Computed values

LaMgCu2Ge2 [P-3m1]
functional: DFT-r2SCAN
shear modulus: 54.5 GPa
Young's modulus: 136 GPa
Poisson ratio: 0.25
density: 6.53 g/cm³
hydrostatic bulk modulus: 88.1 GPa
universal anisotropy index: 0.66

ZnCd2Se3 [Imm2]
functional: r2SCAN+rVV10
shear modulus: 18.3 GPa
Young's modulus: 49.7 GPa
Poisson ratio: 0.36
density: 5.56 g/cm³
hydrostatic bulk modulus: 58.0 GPa
universal anisotropy index: 1.1

Bi2Sn3Ba2 [C2/m]
functional: r2SCAN+rVV10
shear modulus: 7.2 GPa
Young's modulus: 20.2 GPa
Poisson ratio: 0.40
density: 7.19 g/cm³
hydrostatic bulk modulus: 33.0 GPa
universal anisotropy index: 8.2

AlGaSc2C [P4/mmm]
functional: DFT-r2SCAN
shear modulus: 94.6 GPa
Young's modulus: 223 GPa
Poisson ratio: 0.18
density: 4.12 g/cm³
hydrostatic bulk modulus: 116 GPa
universal anisotropy index: 0.16

Zr2Co2Si [Cmmm]
functional: DFT-r2SCAN
shear modulus: 56.2 GPa
Young's modulus: 146 GPa
Poisson ratio: 0.30
density: 6.81 g/cm³
hydrostatic bulk modulus: 119 GPa
universal anisotropy index: 1.0

SnNi2Dy2 [P4/mbm]
functional: DFT-r2SCAN
shear modulus: 38.1 GPa
Young's modulus: 101 GPa
Poisson ratio: 0.32
density: 9.58 g/cm³
hydrostatic bulk modulus: 94.7 GPa
universal anisotropy index: 0.43

PtCu2AuZn4 [Pmm2]
functional: DFT-r2SCAN
shear modulus: 37.6 GPa
Young's modulus: 104 GPa
Poisson ratio: 0.38
density: 11.8 g/cm³
hydrostatic bulk modulus: 146 GPa
universal anisotropy index: 0.85

Pd2Y2O5 [P4_2/m]
functional: DFT-r2SCAN
shear modulus: 49.9 GPa
Young's modulus: 136 GPa
Poisson ratio: 0.36
density: 6.97 g/cm³
hydrostatic bulk modulus: 156 GPa
universal anisotropy index: 2.5

Zr5Ge3 [I4/mcm]
functional: DFT-r2SCAN
shear modulus: 76.5 GPa
Young's modulus: 191 GPa
Poisson ratio: 0.25
density: 7.07 g/cm³
hydrostatic bulk modulus: 126 GPa
universal anisotropy index: 0.16
experimental value: Zr5Ge3 (Mn5Si3 type, P63/mcm): density 7.29 g/cm³ (x-ray density)

SnMnMgF6 [P312]
functional: r2SCAN+U
shear modulus: 22.1 GPa
Young's modulus: 60.0 GPa
Poisson ratio: 0.36
density: 4.03 g/cm³
hydrostatic bulk modulus: 67.1 GPa
universal anisotropy index: 1.3

MnNaK2F6 [I4/mmm]
functional: r2SCAN+U
shear modulus: 22.0 GPa
Young's modulus: 57.4 GPa
Poisson ratio: 0.31
density: 3.15 g/cm³
hydrostatic bulk modulus: 49.5 GPa
universal anisotropy index: 0.69

Ru2TaSc [P4/mmm]
functional: DFT-r2SCAN
shear modulus: 112 GPa
Young's modulus: 287 GPa
Poisson ratio: 0.28
density: 11.2 g/cm³
hydrostatic bulk modulus: 218 GPa
universal anisotropy index: 0.26

CuSb2 [Pnnm]
functional: DFT-r2SCAN
shear modulus: 24.2 GPa
Young's modulus: 65.5 GPa
Poisson ratio: 0.35
density: 7.36 g/cm³
hydrostatic bulk modulus: 74.3 GPa
universal anisotropy index: 0.74

Ir3Rh3Hf2 [Pmmm]
functional: DFT-r2SCAN
shear modulus: 147 GPa
Young's modulus: 373 GPa
Poisson ratio: 0.27
density: 17 g/cm³
hydrostatic bulk modulus: 269 GPa
universal anisotropy index: 0.54

Al7Au3Ce [R-3c]
functional: DFT-r2SCAN
shear modulus: 70.6 GPa
Young's modulus: 174 GPa
Poisson ratio: 0.23
density: 7.59 g/cm³
hydrostatic bulk modulus: 107 GPa
universal anisotropy index: 0.25

Al5Pt2Mg [Immm]
functional: DFT-r2SCAN
shear modulus: 31.8 GPa
Young's modulus: 86.0 GPa
Poisson ratio: 0.35
density: 6.66 g/cm³
hydrostatic bulk modulus: 88.1 GPa
universal anisotropy index: 6.0

Ni7Pd [P-6m2]
functional: DFT-r2SCAN
shear modulus: 80.4 GPa
Young's modulus: 213 GPa
Poisson ratio: 0.33
density: 9.59 g/cm³
hydrostatic bulk modulus: 205 GPa
universal anisotropy index: 0.85

SnRu3Ti2 [P4/mmm]
functional: DFT-r2SCAN
shear modulus: 113 GPa
Young's modulus: 290 GPa
Poisson ratio: 0.28
density: 9.52 g/cm³
hydrostatic bulk modulus: 223 GPa
universal anisotropy index: 0.09

CoRh5Al4 [P4/mmm]
functional: DFT-r2SCAN
shear modulus: 113 GPa
Young's modulus: 289 GPa
Poisson ratio: 0.27
density: 8.61 g/cm³
hydrostatic bulk modulus: 214 GPa
universal anisotropy index: 0.08

GaNa3Se3 [P2_1/c]
functional: r2SCAN+rVV10
shear modulus: 10.2 GPa
Young's modulus: 27.0 GPa
Poisson ratio: 0.32
density: 3.59 g/cm³
hydrostatic bulk modulus: 24.9 GPa
universal anisotropy index: 0.80

GaRu2Y3 [P4/mmm]
functional: DFT-r2SCAN
shear modulus: 46.0 GPa
Young's modulus: 119 GPa
Poisson ratio: 0.30
density: 7.21 g/cm³
hydrostatic bulk modulus: 96.7 GPa
universal anisotropy index: 0.06

Ir2SrGeSi [I4mm]
functional: DFT-r2SCAN
shear modulus: 82.2 GPa
Young's modulus: 197 GPa
Poisson ratio: 0.20
density: 10.3 g/cm³
hydrostatic bulk modulus: 98.7 GPa
universal anisotropy index: 0.69

VNb4Ti [P-1]
functional: DFT-r2SCAN
shear modulus: 26.8 GPa
Young's modulus: 75.4 GPa
Poisson ratio: 0.41
density: 7.53 g/cm³
hydrostatic bulk modulus: 132 GPa
universal anisotropy index: 1.5

Ga2ZnRuBa [P4/mmm]
functional: DFT-r2SCAN
shear modulus: 40.4 GPa
Young's modulus: 103 GPa
Poisson ratio: 0.28
density: 6.44 g/cm³
hydrostatic bulk modulus: 77.8 GPa
universal anisotropy index: 3.8

Ga2AuCa2 [C2/m]
functional: DFT-r2SCAN
shear modulus: 24.3 GPa
Young's modulus: 63.7 GPa
Poisson ratio: 0.31
density: 5.95 g/cm³
hydrostatic bulk modulus: 55.5 GPa
universal anisotropy index: 0.48

PdBaAs [P2_13]
functional: r2SCAN+rVV10
shear modulus: 20.2 GPa
Young's modulus: 55.3 GPa
Poisson ratio: 0.36
density: 6.88 g/cm³
hydrostatic bulk modulus: 68.2 GPa
universal anisotropy index: 1.1

Ag3MoO3F3 [R3]
functional: DFT-r2SCAN
shear modulus: 10.9 GPa
Young's modulus: 31.0 GPa
Poisson ratio: 0.42
density: 6.28 g/cm³
hydrostatic bulk modulus: 52.2 GPa
universal anisotropy index: 1.7

RhScBa3O6 [R-3c]
functional: DFT-r2SCAN
shear modulus: 56.1 GPa
Young's modulus: 145 GPa
Poisson ratio: 0.29
density: 6.44 g/cm³
hydrostatic bulk modulus: 115 GPa
universal anisotropy index: 0.33

Co2NiAsO6 [R3]
functional: r2SCAN+U
shear modulus: 97.0 GPa
Young's modulus: 251 GPa
Poisson ratio: 0.30
density: 6.07 g/cm³
hydrostatic bulk modulus: 203 GPa
universal anisotropy index: 0.30

GaCo4V3 [P4/mmm]
functional: DFT-r2SCAN
shear modulus: 99.2 GPa
Young's modulus: 257 GPa
Poisson ratio: 0.29
density: 8.00 g/cm³
hydrostatic bulk modulus: 208 GPa
universal anisotropy index: 0.53

Mo2ZnO4 [Fd-3m]
functional: r2SCAN+U
shear modulus: 42.0 GPa
Young's modulus: 116 GPa
Poisson ratio: 0.39
density: 6.34 g/cm³
hydrostatic bulk modulus: 169 GPa
universal anisotropy index: 0.06

MoS2O8 [P-1]
functional: r2SCAN+U+rVV10
shear modulus: 15.6 GPa
Young's modulus: 38.8 GPa
Poisson ratio: 0.24
density: 3.37 g/cm³
hydrostatic bulk modulus: 17.6 GPa
universal anisotropy index: 5.5